DFT results

- V2MoSe6 (C2/m), sheet, 1 layer: r2SCAN+D3(BJ) ΔEf -0.63 eV per atom
- SrGa₂Si₂ (P3̄m1): MS-PBEl (remark: doubtful: it includes the strain energy of another functional's geometry) ΔEf -0.17 eV per atom
- cadmium(II) oxide (CdO) (Pm3̄n), (111) face, t_film = 3.6 Å: LDA (remark: doubtful: it includes the strain energy of another functional's geometry) surface formation energy 0.59 J m-2; vs experimental value: CdO (Fm-3m): mean surface energy = 0.5 J/m² (rough surface enthalpy from heat of dissolution of powder, heat of solution calorimetry)
- In₃Ga₃AlSb₇ (Cm), neutral gallium-on-antimony antisite (Ga_{Sb}) (site 6 of 7), supercell size: 42 atoms: HSE06 calculated HOMO-LUMO gap 0.000 eV
- Mg₂SeI₂, sulfur atom occupying a selenium lattice site (S_{Se}) in a sheet, 1 out of 7: r2SCAN E_vac − E_VBM 6.46 eV
- Ti₇CN₆ (C2/m), neutral titanium-site vacancy (V_{Ti}) (site 4 of 4), 42-atom cell, chemical potentials of the pure elements: PBEsol defect formation energy 3.68 eV
- Pb8Se3S5 (P2/m): PBEsol 50th-percentile optical transition energy 2.579 eV
- WMoS₃Se, bromine atom occupying a selenium lattice site (Br_{Se}) in a sheet, 1 out of 6: PBEsol (remark: doubtful) E_vac − EF 3.81 eV
- Zr₅Te₆ (P3̄m1), potassium atom occupying a zirconium lattice site (K_{Zr}) (site 1 of 4), 1 out of 15: r2SCAN lattice parameter a 12.21 Å, c lattice constant 6.931 Å, average bond length at the dopant site (6 nearest neighbors) 3.163 Å, volume change per atom 3.490 %
- Fe₂Pd₉Bi (P4/mmm), cobalt atom occupying a palladium lattice site (Co_{Pd}) (site 4 of 4), 1 out of 18: r2SCAN density of electronic states g(E) within roughly 0.4 eV on either side of the Fermi level 0.615 states/eV per atom, degree of spin polarisation around EF -42.75 %, net magnetic moment of the simulation cell (spin only) 20.17 Bohr magnetons, highest spin moment of any atom 3.642 Bohr magnetons
- Ag₂AlGaSTe₃ (P1): PBEsol bulk modulus K 53 GPa
- HfTi₃C₂ (P6₃/mmc), neutral carbon self-interstitial (Cᵢ), supercell size: 48 atoms: PBEsol (remark: doubtful: the cells may differ in a second way, such as a distortion that only some of them made, so their differences needn't come from the stated change) density of electronic states g(E) within roughly 0.4 eV on either side of the Fermi level 0.582 states/eV per atom
- PtSe₂Br₂ (C2/m): r2SCAN+D3(BJ) (remark: doubtful) directionally averaged hole effective mass (harmonic mean) 0.762 mₑ
- CdZn₂Se₂Te (P3m1): PBEsol frequency of the lowest Γ-point optical mode (negative values denote imaginary frequencies) 33.55 1/cm
- HfTiSe₃Te (P2₁/m), indium atom occupying a titanium lattice site (In_{Ti}), 1 out of 4: rVV10 energy of substitution 2.40 eV
- yttria (Y₂O₃), (001) slab, ~13 Å thick, outermost Y replaced by Gd: HISS net magnetic moment μ 0.70 μ_B/atom
- nickel metavanadate (NiV₂O₆) (Amm2), (010) face, t_film = 5.3 Å: PBEsol CBM depth below vacuum 6.80 eV
- CsC₂N₅ (C2/c), (001) face, t_film = 6.0 Å: HSE06 calculated band gap 6.07 eV
- Pd2AgS3 (P-3m1), Se substituting for S, 1 in 18: mBEEF (remark: doubtful: it includes the strain energy of another functional's geometry) energy of substitution 0.05 eV
- Nb6Mo5Ru (Immm): PBEsol (remark: without LO-TO splitting) highest Γ-point phonon frequency 257 1/cm
- Ga₂Al₃As₅ (Cm): PBEsol directionally averaged hole effective mass (harmonic mean) 0.173 mₑ
- La₅ScZn₄, (110) slab, slab thickness of about 8 Å: optPBE-vdW E_vac − EF 3.30 eV
- Mg₂ScCu (P4mm), neutral copper-site vacancy (V_{Cu}), 32-atom cell, chemical potentials of the pure elements: PBEsol defect formation energy 1.07 eV
- tantalum mononitride (TaN) (P6̄2m): WC density of electronic states g(E) within roughly 0.2 eV on either side of the Fermi level 0.100 states/eV per atom